- monoclinic Ca$_2$SnGeSe$_4$ (space group P2/m): MACE-MPA-0 (machine-learned potential) formation enthalpy -1.12 eV atom⁻¹
- tetragonal FrCdICl$_2$ (space group P4/mmm): LDA+SOC formation enthalpy -1.46 eV atom⁻¹
- trigonal SnGeSi$_4$ (space group P3m1): PBEsol formation enthalpy 0.10 eV atom⁻¹
- triclinic Bi$_3$SbO$_8$ (space group P$\bar{1}$): PBEsol formation enthalpy -1.24 eV atom⁻¹
- GaB4P4Sb (space group I-4): r²SCAN formation enthalpy -0.24 eV atom⁻¹
- Sc3H2FBr3I3 (space group Cm): vdW-DF2 formation enthalpy -1.69 eV atom⁻¹
- tetragonal BaZnBiF (space group P4/nmm): r2SCAN+D3(BJ) formation enthalpy -1.91 eV atom⁻¹
- tetragonal FeCo$_3$Sn$_8$ (space group P422): PET-OMat-S (machine-learned potential) formation enthalpy -0.04 eV atom⁻¹
- trigonal Zr$_2$SnS$_5$Se (space group P3m1): r2SCAN+D3(BJ) formation enthalpy -1.40 eV atom⁻¹
- orthorhombic Pb$_2$SrS$_3$ (space group Immm): r²SCAN formation enthalpy -1.29 eV atom⁻¹
- Al2Te3 (space group Cc): PBEsol formation enthalpy -0.38 eV atom⁻¹ [lab value: Al2Te3 (phase not stated): formation enthalpy = -78 kcal/mol (298 K, combustion microbomb calorimetry)]
- trigonal BaAg$_2$Se$_2$ (space group P$\bar{3}$m1): r²SCAN formation enthalpy -1.04 eV atom⁻¹
- orthorhombic Pb$_3$SnSe$_4$ (space group Cmmm): LDA (remark: doubtful: it includes the strain energy of another functional's geometry) formation enthalpy -0.48 eV atom⁻¹
- Ir7In (space group Fm-3m): PBEsol formation enthalpy 0.05 eV atom⁻¹
- trigonal BaCaCu$_2$Si$_2$ (space group P$\bar{3}$m1): MACE-MPA-0 (machine-learned potential) formation enthalpy -0.33 eV atom⁻¹
- IrNiSn4 (space group P4/mmm): r²SCAN formation enthalpy -0.22 eV atom⁻¹
- monoclinic LuScGe$_2$O$_7$ (space group C2): r²SCAN formation enthalpy -2.80 eV atom⁻¹
- hexagonal TaTi$_2$N$_3$ (space group P6$_3$mc): MACE-MPA-0 (machine-learned potential) formation enthalpy -1.26 eV atom⁻¹
- rhombohedral YCd$_2$PO$_6$ (space group R$\bar{3}$): r²SCAN formation enthalpy -2.19 eV atom⁻¹
- Tl3SbS3 (space group R3m): MS0 formation enthalpy -0.31 eV atom⁻¹
- monoclinic In$_2$AlP$_2$N (space group Cm): PBEsol formation enthalpy -0.29 eV atom⁻¹
- trigonal VMn$_3$In$_2$C$_2$ (space group P3m1): PBEsol formation enthalpy -0.14 eV atom⁻¹
- tetragonal Mn$_4$Ru$_2$AlGa$_5$ (space group I4mm): PET-OMat-S (machine-learned potential) (remark: not the ground state; doubtful: it relaxed to a cell whose proportions differ from the given one's by over 8%) formation enthalpy -0.20 eV atom⁻¹
- Al4Pt2GaSi (space group P-6m2): HSE06 formation enthalpy -0.41 eV atom⁻¹